DFT results

Q: What does r²SCAN with spin–orbit coupling + Boltzmann transport with a constant mean free path give for C15 ScIr2 (space group Fd-3m) (r2SCAN structure) (remark: not checked against measurements; the lattice has imaginary phonons at 295 K in one or more functionals)?
A: The transverse orbital magnetoresistance Δρ/ρ (averaged over three axes, with field times mean free path at 100 T nm) is 2.1 %, the transverse orbital magnetoresistance Δρ/ρ (averaged over three axes, with field times mean free path at 1000 T nm) is 59 %, the longitudinal orbital magnetoresistance Δρ/ρ (averaged over three axes, with field times mean free path at 100 T nm) is 0.52 % and the longitudinal orbital magnetoresistance Δρ/ρ (averaged over three axes, with field times mean free path at 1000 T nm) is 9.5 %.

Task: estimate the r²SCAN+rVV10 result for an unsupported 7-cation-layer HfO2 (100) slab cleaved from the antipolar Pbca phase (indexed on a 10.0 × 5.2 × 5.0 Å cell, bare) (remark: not checked against measurements).
Answer: effective coordination number in cation layer 7 (counted from the face with the higher vacuum level) 4.9

Q: What does r²SCAN+rVV10 give for atomic N adsorbed on Mo(110), with half a layer of O in threefold hollows (2×1) (coverage 0.89 per nm²)?
A: The shortest bond from adsorbate N to surface Mo is 1.95 Å.

Q: What does r²SCAN ΔSCF on r²SCAN+rVV10 geometries give for an N atom (bonded to 2 C and Si, and to Ga of the surface) of intact adsorbed SiMe3(NMe2) on bare GaAs(110) (coverage 0.74 per nm²) (remark: its lab check passed, but had no case like this)?
A: The core-level N 1s binding energy (from the vacuum level of the adsorbate-free surface, calibrated to one measured line) is 404.43 eV.

Q: What does PBEsol on r²SCAN geometries give for substitutional Mo on the Ti site in amorphous Ti38B25N37 (mean over sites) (remark: not checked against measurements; a learned potential made the glass; sites were chosen for an easy hop of the host's atom)?
A: The binding energy to a neighbouring Ti vacancy (positive if they attract) is -0.18 eV.

Task: estimate the PW6B95-D3(BJ)//ωB97X-D3(BJ) result for a reaction intermediate of AlH(CH3)2 + AlI3 → Al(CH3)2I + AlHI2 (ligand exchange, gas phase) (singlet, with both the old and the new bonds) (remark: not checked against measurements).
Answer: enthalpy at 298 K relative to the separated reactants -143.6 kJ/mol

Task: estimate the LAK ΔSCF on r²SCAN geometries result for a Zn atom (neighbours O at 1.94, 1.98 and 2.05 Å; H at 1.73 Å; nearest metal Zn at 3.07 Å; 1.73 Å from the defect) at an O vacancy holding two H (charge +2; as one H on metal and a hydroxyl; the missing O was bonded to 4 In and 1 Zn; nearest metals Zn at 2.0 Å, In at 2.3 Å, In at 2.6 Å, In at 2.7 Å and In at 2.8 Å) in amorphous In-Zn oxide (In:Zn = 5:1) (remark: not checked against measurements; a learned potential made the glass; without the cell's charged background, about 0.2 eV higher per unit of positive charge).
Answer: core-level Zn 2p binding-energy shift (relative to its element's mean in the defect-free film) 0.47 eV

Q: What does r²SCAN give for an O atom (bonded to 1 In, 2 Ga and 1 Zn; 2.78 Å from the defect) at an O vacancy holding one H (charge -1; as H on metal; the missing O was bonded to 2 In, 1 Ga and 1 Zn; nearest metals Zn at 1.6 Å, Ga at 2.2 Å, In at 2.4 Å, Ga at 3.1 Å and In at 3.3 Å) in am-InGaZnO4 (remark: not checked against measurements; a learned potential made the glass; metals trap two of the electrons, and in HSE06 such forms are almost never as stable as charge +1; without the cell's charged background, about 0.2 eV higher per unit of positive charge; with the core hole its sign may differ)?
A: The initial-state O 1s binding-energy shift (relative to its element's mean in the defect-free film) is 0.07 eV and the initial-state O 1s binding-energy shift (relative to the same atom without the defect) is 0.17 eV.

Task: estimate the PW6B95-D3(BJ)//ωB97X-D3(BJ) result for the reactant complex of the gas-phase ligand exchange MoO2F2 + AlCl3 → MoO2ClF + AlCl2F (singlet) (remark: not checked against measurements).
Answer: enthalpy at 298 K relative to the separated reactants -102.9 kJ/mol

Task: estimate the LAK on r²SCAN geometries result for an In atom (bonded to 5 O; 3.82 Å from the defect) at an O vacancy (charge +2; the missing O was bonded to 3 Ga; nearest metals Ga at 1.7 Å, Ga at 2.1 Å, Ga at 2.2 Å, Ga at 2.4 Å and Ga at 3.2 Å) in amorphous In-Ga oxide (In:Ga = 1:5) (remark: such values missed their lab check, which had only other elements; a learned potential made the glass).
Answer: quadrupole coupling C_Q of ¹¹⁵In -286 MHz

Task: estimate the HSE06 on r²SCAN+rVV10 geometries result for a freestanding (011)-oriented monoclinic ZrO2 (P21/c) thin film with a thickness of 8 cation layers (bare) (remark: not checked against measurements; the k-mesh can miss a band edge).
Answer: electron affinity (from the bulk band edge, mean of both faces) 1.72 eV

Task: estimate the LC-ωPBE-D3(BJ)/SMD//B3LYP-D4 with no outer waters result for the ligand substitution reaction [Fe(H2O)6]³⁺ + NH3 → [Fe(NH3)(H2O)5]³⁺ + H2O in water (remark: the same calculation in ωB97M-V/SMD missed its lab check; the method's mean absolute error on like measurements is 8.8 log units).
Answer: log10 of the binding constant at 25 °C 8.4

Q: What does RPBE//rev-vdW-DF2 give for the decomposition of chemisorbed or physisorbed CCN to surface-bound C2 and N on Al/Ir-terminated IrAl(110)?
A: The activation barrier from the adsorbed reactant is 2.42 eV.

Task: estimate the r²SCAN + Landauer transport result for C at the (11-23)[1-100] symmetric tilt grain boundary in hcp Ru (interstitial, 1.21 solute atoms per nm²) (remark: this method missed its lab check on pure metals' clean boundaries; may not be converged).
Answer: specific resistance added to the clean boundary's -0.034 fΩ m², specific resistance 0.616 fΩ m², mean electron reflection probability 51.8 % and Landauer conductance per area 0.8406 ×10¹⁵ S/m²

Task: estimate the RPBE on rescaled r²SCAN geometries result for a freestanding 0.57-nm-thick (110)-oriented thin film of Al2Cu (space group I4/mcm, No. 140) (5 atomic layers, both faces Al-terminated and cut 1.35 Å above the next Al layer, 300 K, current along [001]) (remark: not checked against measurements).
Answer: ballistic conductance per width 6.64 G₀/nm, ballistic conductance per cross-sectional area 0.893 ×10¹⁵ S/m², ratio to the bulk's ballistic conductance per area 0.791 and ratio to the bulk's conductivity (at the same constant relaxation time) 0.489

Task: estimate the binary-encounter-Bethe (BEB) theory on Hartree-Fock orbitals with an ωB97M-V threshold result for gaseous MoCp(OMe)2 (name: (cyclopentadienyl)dimethoxomolybdenum) (remark: not checked against measurements; its ionization threshold is unsure; Hartree-Fock's electronic state may differ from DFT's).
Answer: electron-impact ionization rate coefficient (Maxwellian electrons, kT = 2 eV) 1.2e-15 m³/s, electron-impact ionization rate coefficient (Maxwellian electrons, kT = 3 eV) 6.7e-15 m³/s, electron-impact ionization rate coefficient (Maxwellian electrons, kT = 5 eV) 3.5e-14 m³/s and electron-impact ionization rate coefficient (Maxwellian electrons, kT = 10 eV) 1.7e-13 m³/s